First-principles data

a single In adatom on bare β-Si3N4(0001), unreacted with the surface by HSE06+D3(BJ)//r2SCAN+rVV10 (remark: the same calculation in r2SCAN+rVV10 missed its lab check; the surface is metastable, as it has a lower form) => binding energy against the free atom (positive if bound) 3.07 eV